Computed values

At the DFT (LDA) level, the Pb$_\text{As}$ defect in AsP (#11) (substituted fraction x = 1/16) (remark: doubtful: it includes the strain energy of another functional's geometry) shows a ΔE$_{sub}$ of 0.3 eV. According to PET-OMat-S (machine-learned potential), NiRu$_{5}$ (#155) has a mean atomic volume of 13 Å³ per atom. According to TASK, Mg$_{7}$PTe$_{8}$ (#8) (widely separated impurity pair) has a theoretical largest spacing between adjacent energy levels near the Fermi level of 0.886 eV and a theoretical ε(lowest unoccupied) − ε(highest occupied) of 0.886 eV. According to DFT-r2SCAN, the (001) facet of V$_{2}$Ti$_{3}$N$_{4}$ (#12) (film thickness 18.6 Å) has a N(E) within ~0.2 eV of E$_{F}$ of 0.503 states/eV per atom. According to DFT-HSE06, the In$_\text{Mo}$ defect in MoCs$_{2}$Br$_{6}$ (#225) (substituted fraction x = 1/4) has a total spin magnetic moment of the cell of 5 Bohr magnetons and a maximum local spin moment of 1.534 Bohr magnetons. At the rSCAN level, half-Heusler NiMgSb shows a N(E) within ~0.4 eV of E$_{F}$ of 0.462 states/eV per atom. According to DFT-r2SCAN, TaW4Mo5 (P4/mmm) has a heat of formation of -0.1 eV atom⁻¹. According to DFT-HSE06, the Pb$_\text{Na}$ defect in AuNa$_{2}$RbO$_{2}$ (#58) (substituted fraction x = 1/16) has a theoretical largest spacing between adjacent energy levels near the Fermi level of 1.776 eV, a theoretical ε(lowest unoccupied) − ε(highest occupied) of 1.025 eV, a total spin magnetic moment of the cell of 1 Bohr magnetons and a maximum local spin moment of 0.215 Bohr magnetons.